Calculated properties

According to GGA-PBEsol, Fe₃Pt₃SbAs₂ (space group P6̄2m, #189) (remark: doubtful: it includes the strain energy of another functional's geometry) has an energy relative to the composition-weighted average of FePtAs and FePtSb in their P6̄2m forms of 16.47 meV/atom.